1. Ag3 Ca4 Rh1 (space group R-3m), neutral vacancy on the calcium sublattice (V_Ca) (next to 5 Ag, 6 Ca and 3 Rh), supercell size: 32 atoms: PBEsol N(E) within ~0.4 eV of E_F 0.453 states/eV per atom